First-principles data

| Crystal | Space group | System | Functional | Result |
|---|---|---|---|---|
| ordered MgSe<sub>0.5</sub>Te<sub>0.5</sub> | R3m | - | DFT (r2SCAN) | lowest zone-center optical phonon frequency (negative if imaginary) 50.13 cm-1 |
| La3GeS2 | P-3m1 | - | DFT (PBEsol) | lowest zone-center optical phonon frequency (negative if imaginary) 82.10 cm-1; e-ph resistivity at 300 K (I ∥ ab) 59.23 μΩ·cm; phonon-limited electrical resistivity ρ<sub>c</sub> at 300 K 47.64 μΩ·cm; electron-phonon coupling constant λ 0.379; mean free path of electrons at 300 K 4.671 nm |
| Cu2 Hf1 P2 | P-3m1 | - | BEEF-vdW | lowest zone-center optical phonon frequency (negative if imaginary) 108.5 cm-1 |
| As1 Nb1 | I4<sub>1</sub>md | -1.2% biaxial strain in the (100) plane | PET-MAD-S 1.6 (machine-learned potential) | lowest zone-center optical phonon frequency (negative if imaginary) 148.9 cm-1 |
| Mg2CoZn2Hg | C2/m | - | hybrid DFT (HSE06) | lowest zone-center optical phonon frequency (negative if imaginary) 52.85 cm-1 |
| Ga1 P1 Ta1 | P4/nmm | - | DFT (r2SCAN) | lowest zone-center optical phonon frequency (negative if imaginary) 92.04 cm-1 |
| HfSn2Se6 | R-3 | +3.6% uniaxial strain along [11-20] | rVV10 | lowest zone-center optical phonon frequency (negative if imaginary) 22.95 cm-1 |
| CdHg3O4 | Pm | +2% biaxial strain in the (010) plane | rVV10 | lowest zone-center optical phonon frequency (negative if imaginary) 38.96 cm-1 |
| Li2AgBiS4 | I-42m | - | MACE-MPA-0 (machine-learned potential) | lowest zone-center optical phonon frequency (negative if imaginary) 58.30 cm-1 |
| orthorhombic Cu2GeSe3 | Imm2 | +1% biaxial strain in the (001) plane | PET-MAD-S 1.6 (machine-learned potential) | lowest zone-center optical phonon frequency (negative if imaginary) 55.18 cm-1 |
| ZnCN2 | I-42d | at 4 GPa | hybrid DFT (HSE06) | lowest zone-center optical phonon frequency (negative if imaginary) 52.73 cm-1 |
| CoZnI3Br | P1 | - | r2SCAN+D3(BJ) | lowest zone-center optical phonon frequency (negative if imaginary) 43.39 cm-1 |
| VFeP | P63/mmc | - | HSE12 | lowest zone-center optical phonon frequency (negative if imaginary) -117.7 cm-1 |
| Pd3 W1 | I4/mmm | at 10 GPa | DFT (r2SCAN) | lowest zone-center optical phonon frequency (negative if imaginary) 134.2 cm-1 |
| Hg6 S5 Se1 | P3m1 | - | PET-MAD-S 1.6 (machine-learned potential) | lowest zone-center optical phonon frequency (negative if imaginary) 14.89 cm-1 |
| Be1 Hg2 Mg1 Te4 | I-42m | - | DFT (r2SCAN) | lowest zone-center optical phonon frequency (negative if imaginary) 30.49 cm-1 |